Calculated properties

Compound, Symmetry, Method, me* [m0]
BiMnAlO5, Pbam, r2SCAN+U, 3.40
CrKH2F6, C2/c, r2SCAN+U, 37.00
Na3UO4, P2/c, r2SCAN+U, 12.00
RbLiCu2(SO4)2(OH)·H2O, Cm, r2SCAN meta-GGA, 12.00
K4ScPu3O8, R-3m, r2SCAN meta-GGA, 1.10
C10H12CdO8, C2/c, r2SCAN+rVV10, 12.00
Cu2CaF8, I422, r2SCAN meta-GGA, 4.20
Bi2AlLiCs2, Ibam, r2SCAN+rVV10, 0.51